Al2 Ge2 H12 N2 in P2_1/c, monoclinic was studied in HISS, where its electron effective mass m* equals 0.83 m0. Within PBEsol, O12 W1 Y6 in R-3, rhombohedral (remark: doubtful) is found to have an electron effective mass m* of 5.25 m0.